First-principles data

harmonic transition-state theory on RPBE//rev-vdW-DF2 gives the reaction Pt(MeCp)* → Pt(cyclo[C(CH2)CHCHCHCH])* + H* on Pt(111) (remark: the barrier may be too low, as DFT didn't follow the whole path) a log10 of the forward rate constant in s⁻¹ (200 °C) of 3.6, a log10 of the forward rate constant in s⁻¹ (300 °C) of 5.2 and a log10 of the forward rate constant in s⁻¹ (400 °C) of 6.2.

harmonic transition-state theory on rev-vdW-DF2 predicts that (CH3)2NNH2* → CH3N(CH2)NH2* + H* on Ir(111) precovered with 7.8 CO/nm² (1.03 nm² cell) (remark: this method missed its lab check on clean surfaces' barriers; the layer rearranges into a higher form than its reference, and a lower one may exist; may be too fast, as any rise to the separated fragments isn't counted) has a log10 of the forward rate constant in s⁻¹ (200 °C) of 2.5, a log10 of the forward rate constant in s⁻¹ (300 °C) of 4.3 and a log10 of the forward rate constant in s⁻¹ (400 °C) of 5.6.

harmonic transition-state theory on r2SCAN+rVV10//rev-vdW-DF2 gives the reaction Co(cyclo[C(CHCH3)CHCHCHCH])* → Co* + cyclo[C(CHCH3)CHCHCHCH]* on Co/Si-terminated CoSi2(110) (remark: the same calculation in rev-vdW-DF2 missed its lab check on barriers; the surface itself rearranges) a log10 of the forward rate constant in s⁻¹ (200 °C) of 6.8, a log10 of the forward rate constant in s⁻¹ (300 °C) of 8.2 and a log10 of the forward rate constant in s⁻¹ (400 °C) of 9.1.

harmonic transition-state theory on rev-vdW-DF2 gives (CH3)2NNH2(ads) → N(CH3)2(ads) + NH2(ads) on Cp-precovered Rh(111) (1.9 (Cp) per nm²) (1.57 nm² cell) (remark: this method missed its lab check on clean surfaces' barriers; may be too fast, as any rise to the separated fragments isn't counted) a log10 of the forward rate constant in s⁻¹ (200 °C) of 10.1, a log10 of the forward rate constant in s⁻¹ (300 °C) of 10.5 and a log10 of the forward rate constant in s⁻¹ (400 °C) of 10.9.

harmonic transition-state theory on RPBE//rev-vdW-DF2 predicts that Al(CH3CH(CH2)CH3)(Cp)* → Al(CH3CH(CH2)CH3)* + (Cp)* at the Al-terminated NiAl(100) surface (remark: an adsorbate's ring lies on the surface, and has nearly left its metal; no saddle, as the path falls straight to the products) has a log10 of the forward rate constant in s⁻¹ (200 °C) of 11.6, a log10 of the forward rate constant in s⁻¹ (300 °C) of 12.0 and a log10 of the forward rate constant in s⁻¹ (400 °C) of 12.2.

harmonic transition-state theory on RPBE//rev-vdW-DF2 predicts that dissociation of adsorbed Si3H8 into adsorbed SiH3SiH2SiH2 and adsorbed H on Ni-terminated δ-Ni2Si(100), axes ordered b < a < c, at a CO precoverage of 5.7 nm⁻² (1.05 nm² cell) (remark: the layer rearranges into a higher form than its reference, and a lower one may exist; it may split as it lands) has a log10 of the forward rate constant in s⁻¹ (200 °C) of 11.5, a log10 of the forward rate constant in s⁻¹ (300 °C) of 11.8 and a log10 of the forward rate constant in s⁻¹ (400 °C) of 12.0.

harmonic transition-state theory on optB88-vdW//rev-vdW-DF2 gives the reaction AlH* → Al* + H* on Al/Cu-terminated η2-CuAl(001) (axes b < c < a) (remark: the same calculation in rev-vdW-DF2 missed its lab check on barriers) a log10 of the forward rate constant in s⁻¹ (200 °C) of 7.4, a log10 of the forward rate constant in s⁻¹ (300 °C) of 8.3, a log10 of the forward rate constant in s⁻¹ (400 °C) of 9.0 and a log10 of the backward rate constant in s⁻¹ (300 °C, per site at unit coverages) of 9.3.

harmonic transition-state theory on r2SCAN+rVV10//rev-vdW-DF2 gives SiClI2* dissociation to SiClI* + I* on the Ti5Si3(0001) surface exposing both Si and Ti (remark: the same calculation in rev-vdW-DF2 missed its lab check on barriers; run without spin, with rev-vdW-DF2's change with spin added; the program warned about an electronic state) a log10 of the forward rate constant in s⁻¹ (200 °C) of 4.9, a log10 of the forward rate constant in s⁻¹ (300 °C) of 6.2, a log10 of the forward rate constant in s⁻¹ (400 °C) of 7.2 and a log10 of the backward rate constant in s⁻¹ (300 °C, per site at unit coverages) of -7.0.

harmonic transition-state theory on r2SCAN+rVV10//rev-vdW-DF2 predicts that the reaction Al(C2H5)2(EtCp)* → Al(C2H5)2* + (EtCp)* on Al/Ir-terminated IrAl(110) (remark: the same calculation in rev-vdW-DF2 missed its lab check on barriers; an adsorbate's ring lies on the surface, and has nearly left its metal) has a log10 of the forward rate constant in s⁻¹ (200 °C) of 4.7, a log10 of the forward rate constant in s⁻¹ (300 °C) of 6.2 and a log10 of the forward rate constant in s⁻¹ (400 °C) of 7.3.

harmonic transition-state theory on rev-vdW-DF2 gives hydrogen loss from adsorbed CH2CCH (CH2CCH* → CHCCH* + H*) on the Mo/Si-terminated (110) slab of tetragonal MoSi2 (remark: this method missed its lab check on barriers) a log10 of the forward rate constant in s⁻¹ (200 °C) of 5.5, a log10 of the forward rate constant in s⁻¹ (300 °C) of 6.8, a log10 of the forward rate constant in s⁻¹ (400 °C) of 7.7 and a log10 of the backward rate constant in s⁻¹ (300 °C, per site at unit coverages) of 7.7.

harmonic transition-state theory on rev-vdW-DF2 predicts that the reaction Al(N(CH3)2)(hfac)* → Al(hfac)* + N(CH3)2* on Al/Cu-terminated θ-CuAl2(101) (hfac: hexafluoroacetylacetonate) (remark: this method missed its lab check on barriers) has a log10 of the forward rate constant in s⁻¹ (200 °C) of 2.7, a log10 of the forward rate constant in s⁻¹ (300 °C) of 4.6, a log10 of the forward rate constant in s⁻¹ (400 °C) of 6.0 and a log10 of the backward rate constant in s⁻¹ (300 °C, per site at unit coverages) of 9.4.

harmonic transition-state theory on optB88-vdW//rev-vdW-DF2 gives the reaction MoCp2Cl2* + Zn* → MoCp2Cl* + ZnCl* on Mo(110) (remark: the same calculation in rev-vdW-DF2 missed its lab check on barriers; the barrier may be far too high, as the path may not begin at the reactant's lowest pose; DFT didn't follow the whole path) a log10 of the forward rate constant in s⁻¹ (200 °C, per site at unit coverages) of -4.7, a log10 of the forward rate constant in s⁻¹ (300 °C, per site at unit coverages) of -1.6 and a log10 of the forward rate constant in s⁻¹ (400 °C, per site at unit coverages) of 0.6.